DFT results

## the reaction SiHCl3* → SiCl3* + H* on Si-terminated TaSi2(10-12) precovered with 7.9 Cl per nm², 1.53 nm² cell
harmonic transition-state theory on r2SCAN+rVV10//rev-vdW-DF2 results
remark: the same calculation in rev-vdW-DF2 missed its lab check on clean surfaces' barriers; the surface itself rearranges; the layer rearranges into a lower form than its reference; counts from the reactant's rearranged layer; the top may be too high, as its layer is in a higher form than the reactant's; may include a further rebuilding of the surface; may be too fast, as any rise to the separated fragments isn't counted
decadic logarithm of the forward rate coefficient in s⁻¹ at 200 °C: -6.4
decadic logarithm of the forward rate coefficient in s⁻¹ at 300 °C: -3.2
decadic logarithm of the forward rate coefficient in s⁻¹ at 400 °C: -0.9

## AlN, silicon on the aluminum site paired with boron on the aluminum site (SiAl–BAl), charge 0, spin 1/2, about C1 symmetry, nucleus: Al with 4 N at 1.89 to 1.94 Å, 3.09 Å from the atom with the most spin
PBEsol on HSE06 geometries results
remark: the isotropic part lacks core polarization
isotropic hyperfine parameter a for ²⁷Al: 34.9 MHz
axial part b of the aluminum-27 hyperfine interaction (A∥ = A_iso + 2b): 1.84 MHz

## the gas-phase abstraction Ti(CH3)Cl3 + CH3 → Ti(CH3)Cl2 + CH3Cl
r2SCAN-D4//ωB97X-D3(BJ) results
remark: the same calculation in ωB97M-V missed its lab check on transition metals' reaction enthalpies
ΔH_rxn at 298 K: 98.6 kJ mol⁻¹

## α-cristobalite SiO2(101) surface with 4.9 single silanol groups/nm², reaction Ge-O-H* + AlMe3 → Ge-O-AlMe2* + CH4 (next cycle's ligand exchange; following O-H* + GeCl4 → O-GeCl3* + HCl and then O-GeCl3* + H2O → O-GeCl2(OH)* + HCl and then O-GeCl2(OH)* + H2O → O-GeCl(OH)2* + HCl and then O-GeCl(OH)2* + H2O → O-Ge(OH)3* + HCl; the grafted Ge is bonded to one O of the surface), computational cell spanning 1.63 nm^2
r2SCAN+rVV10 results
change in zero-point energy from the adsorbed initial state to the transition state: -0.08 eV
zero-point energy correction to the transition-state energy relative to the separated reactants: -0.01 eV
zero-point energy correction to the adsorption energy before reaction: 0.07 eV
ZPE contribution to ΔE_rxn (separated products relative to separated reactants): 0.05 eV

## amorphous multicomponent oxide with In, Ga and Zn cations in a mole ratio of 10:1:1, O atom (bonded to 4 In at 2.18 to 2.26 Å), pristine structure from quench run 5
r2SCAN with semicore states results
remark: such values missed their lab check; a learned potential made the glass
nuclear quadrupole coupling constant C_Q of ¹⁷O: 2.94 MHz

## layered hexagonal GaN alloyed with Be and Zr (4.17% and 4.17% of the cation sublattice, respectively), flat layers imposed, fully relaxed, single Ga44Be2Zr2N48 SQS
LDA results
remark: not checked against measurements
lattice parameter a: 3.276 Å
lattice constant c: 4.692 Å

## amorphous multicomponent oxide with In, Ga and Zn cations in a mole ratio of 3:1:2, O atom (bonded to 1 In and 2 Ga; 3.18 Å from the defect) at an O vacancy holding one H (charge +1; as H on metal; the missing O was bonded to 1 In and 2 Zn; nearest metals Zn at 1.9 Å, Zn at 2.0 Å, In at 2.1 Å, In at 3.3 Å and Ga at 3.4 Å)
LAK on r2SCAN geometries results
remark: such values missed their lab check; a learned potential made the glass
nuclear quadrupole coupling constant C_Q of ¹⁷O: 4.79 MHz

## vacant N site near the boundary between Al2SiO5 and GaN(0001), GaN side of interface 2, the N-face (000-1) of GaN facing Al2SiO5, 6.1 Å in, 4 Ga neighbours
HISS results
remark: one site in one model; the same calculation in HSE06 missed its lab check
(+1/-1) charge transition level above the VBM of GaN: 3.89 eV

## BN (space group F-43m), vanadium (V, which isn't a vacancy) on B's site, charge -1, spin 3/2, about C3v symmetry, nucleus: V with 4 N at 1.85 to 1.86 Å, part of the defect and with the most spin
PBEsol on HSE06 geometries results
remark: transition-metal guests' couplings missed their lab check; the orbital term is left out, and may be large
axial anisotropy (A∥ − A_iso)/2 of the ⁵¹V hyperfine tensor: 11.0 MHz

## bare Ir(111), O atom (in CH2O; bonded to C, and to 2 Ir of the surface) of the adsorbed product of the step OMe* → H2C=O* + H* (earlier: OMe is adsorbed alone), coverage 0.98 per nm²
PBEsol ΔSCF on r2SCAN+rVV10 geometries results
remark: not checked against measurements; the product may have lower forms
core-level O 1s binding-energy shift (relative to O bonded to H and C in gaseous MeOH, after adding the adsorbate-free surface's work function): -2.75 eV

## ZrSiO4 (space group I41/amd), vacancy of O next to a vacancy of Si, charge -1, spin 1/2, about C1 symmetry, nucleus: Zr with 8 O at 2.00 to 2.40 Å, 2.15 Å from the atom with the most spin
PBEsol on HSE06 geometries results
remark: this charge is never the stable one; the isotropic part is numerically unsure by about 3 MHz; the isotropic part lacks core polarization
a_iso(⁹¹Zr): -3.95 MHz

## reaction Ti(CH3)2Cp2* → Ti(CH3)2(Cp)* + (Cp)* on Si-terminated C54-TiSi2(111) precovered with 5.5 I per nm², periodic surface cell of 1.82 square nanometres
harmonic transition-state theory on RPBE//rev-vdW-DF2 results
remark: the surface itself rearranges; DFT didn't follow the whole path; may be too fast, as any rise to the separated fragments isn't counted; the reactant is unbound in this method, so this means little
decadic logarithm of the forward rate coefficient in s⁻¹ at 200 °C: -9.2
decadic logarithm of the forward rate coefficient in s⁻¹ at 300 °C: -5.5
decadic logarithm of the forward rate coefficient in s⁻¹ at 400 °C: -2.8